Simulation summary

crystal & system & method & remark & result \\
\hline
bare C54-TiSi2(001) & surface Ti atom (bonded to H and 8 Si, and to C and Mg of the adsorbate; level with the adsorbate-free surface's top heavy atom) beside intact adsorbed MgCp2, coverage 0.64 per nm² & r²SCAN ΔSCF on r²SCAN+rVV10 geometries & its lab check passed, but had no case like this; the thin slab distorts; the surface is metastable, as it has a lower form; partly dissociated, with a bond stretched by over 18%; its calibration, in a metal, may not carry over & Ti 2p3/2 BE (vs. E_F, one-point calibration to experiment) 453.97 eV \\
bare TiN(100) & surface Ti atom (bonded to 5 N, and to O of the adsorbate; 0.1 Å below the adsorbate-free surface's top heavy atom; one of 4 alike) beside intact adsorbed Hf(OMe)4, coverage 0.86 per nm² & PBEsol ΔSCF on r²SCAN+rVV10 geometries & its lab check passed, but had no case like this; its calibration, in a metal, may not carry over & Ti 2p3/2 BE (vs. E_F, one-point calibration to experiment) 454.82 eV \\
hydroxylated (001) face of anatase-phase TiO2 bearing 4.7 terminal OH groups per square nanometer & surface Ti atom (bonded to 4 O, and to O of the adsorbate; 1.5 Å below the adsorbate-free surface's top heavy atom) beside the adsorbed product of the step OH* + CF3COOH → O2CCF3* + H2O, 0.78 nm⁻² coverage & HSE06 ΔSCF on r²SCAN+rVV10 geometries & its lab check passed, but had no case like this; the real surface's full reconstruction is left out; its calibration, in a metal, may not carry over; the product may have lower forms; less sure for a transition metal in a compound & Ti 2p3/2 XPS binding energy referred to the vacuum level of the surface before adsorption and calibrated to a single measured peak 463.73 eV \\